{"formula": "BaMgAl2Si", "sg": "Imm2", "case": "neutral Ba vacancy, 25-atom cell", "xc": "DFT (PBEsol)", "density of states N(E) averaged over approximately EF ± 0.4 eV [states/eV per atom]": 0.322}
{"formula": "monoclinic La3Ni8Y", "sg": "Cm, monoclinic", "case": "neutral V_Ni (site 1 of 4), 36-site supercell", "xc": "DFT (PBEsol)", "density of states N(E) averaged over approximately EF ± 0.4 eV [states/eV per atom]": 0.684}
{"formula": "trigonal N4Y3Zr2", "sg": "P-3m1, trigonal", "case": "neutral V_N (site 1 of 2), 36-site supercell", "xc": "r²SCAN+SOC", "density of states N(E) averaged over approximately EF ± 0.4 eV [states/eV per atom]": 0.421}
{"formula": "LaRhSn5", "sg": "P4/mmm", "xc": "HSE06 hybrid DFT", "density of states N(E) averaged over approximately EF ± 0.4 eV [states/eV per atom]": 0.400}
{"formula": "TaW2MoSe8", "sg": "P-6m2", "xc": "r2SCAN meta-GGA", "density of states N(E) averaged over approximately EF ± 0.4 eV [states/eV per atom]": 0.206}
{"formula": "Heusler Co2GaHf", "xc": "OFR2", "density of states N(E) averaged over approximately EF ± 0.4 eV [states/eV per atom]": 0.423, "DOS spin polarization near EF [%]": 70.11, "maximum local spin moment [μB]": 0.643}
{"formula": "cubic Al2BRh6", "sg": "Fm-3m, cubic", "case": "Sn_Al, 1 out of 8", "xc": "HSE06 hybrid DFT", "density of states N(E) averaged over approximately EF ± 0.4 eV [states/eV per atom]": 0.448}
{"formula": "hexagonal CaSiZn", "sg": "P6_3/mmc, hexagonal", "xc": "WC", "density of states N(E) averaged over approximately EF ± 0.4 eV [states/eV per atom]": 0.287}
{"formula": "LaCuO3", "sg": "R-3c", "case": "Zr substituting for Cu, 1 in 8", "xc": "HSE06 hybrid DFT", "remark": "doubtful: a missing or small moment may come from starting with too little spin, or none", "density of states N(E) averaged over approximately EF ± 0.4 eV [states/eV per atom]": 0.097}
{"formula": "Hf3Te2", "sg": "I4/mmm", "case": "Sc substituting for Hf (10-fold site), 1 in 15", "xc": "optB88-vdW", "density of states N(E) averaged over approximately EF ± 0.4 eV [states/eV per atom]": 0.650}
{"formula": "Rh3CuAl2", "sg": "P4/mmm", "case": "neutral Al vacancy, 24-atom cell", "xc": "r2SCAN meta-GGA", "density of states N(E) averaged over approximately EF ± 0.4 eV [states/eV per atom]": 0.710}
{"formula": "orthorhombic AlCu3Ni4", "sg": "Pmm2, orthorhombic", "xc": "DFT-LDA", "density of states N(E) averaged over approximately EF ± 0.4 eV [states/eV per atom]": 0.796}
{"formula": "KV5S8", "sg": "C2/m", "case": "neutral V vacancy (site 2 of 3), 28-atom cell", "xc": "vdW-DF-cx", "density of states N(E) averaged over approximately EF ± 0.4 eV [states/eV per atom]": 0.584, "DOS spin polarization near EF [%]": 4.78, "total magnetization of the cell [μB]": 2.188, "maximum local spin moment [μB]": 0.882}
{"formula": "trigonal HfMoN", "sg": "P3m1, trigonal", "case": "neutral V_Hf, 27-site supercell", "xc": "TPSS", "density of states N(E) averaged over approximately EF ± 0.4 eV [states/eV per atom]": 0.479}
{"formula": "tetragonal Rh4Sn3Sr2Zn", "sg": "P-4m2, tetragonal", "case": "neutral Zn_Sn (4-fold site), 30-site supercell", "xc": "LAK", "density of states N(E) averaged over approximately EF ± 0.4 eV [states/eV per atom]": 0.412}
{"formula": "α-ThSi2-type lanthanum digermanide", "case": "Al_Ge, 1 out of 20", "xc": "HSE06 hybrid DFT", "density of states N(E) averaged over approximately EF ± 0.4 eV [states/eV per atom]": 0.340}